DFT results

formula & symmetry & case & theory & remark & migration barrier for diffusion in three dimensions (without zero-point energy) [eV] & migration barrier for diffusion in three dimensions (with zero-point energy from r2SCAN) [eV] \\
\hline
Ru$_2$Al$_3$ & I4/mmm & S hopping between interstitial positions & r²SCAN+rVV10 on rescaled r²SCAN geometries & not checked against measurements & 3.12 & 3.10 \\
Nb$_2$N & P-31m & O hopping between interstitial positions & r²SCAN+rVV10 on rescaled r²SCAN geometries & not checked against measurements & 2.75 & 2.75 \\